Calculated properties

The initial uptake of tetrakis(dimethylamido)hafnium after the inhibitor benzaldehyde (100 Pa; a full layer wherever it stays) on bare W(110) as against amorphous HfO2 with 6.7 × 10¹⁴ OH/cm² (partial pressure of the precursor: 10 Pa) was studied in transition-state theory on rev-vdW-DF2//r2SCAN+rVV10 (no better than guessing on published processes) (remark: this method missed its lab check on sticking probabilities; first steps on ideal surfaces, not a film's selectivity; one patch of a glass that a learned potential made; this approach missed its lab check on selectivity; uptake on W(110) may be too high), where its lg of the substrate-to-substrate uptake rate ratio, W(110) divided by HfO2, T = 150 °C equals -7.8, its lg of the substrate-to-substrate uptake rate ratio, W(110) divided by HfO2, T = 250 °C equals -8.4 and its lg of the substrate-to-substrate uptake rate ratio, W(110) divided by HfO2, T = 350 °C equals -8.6.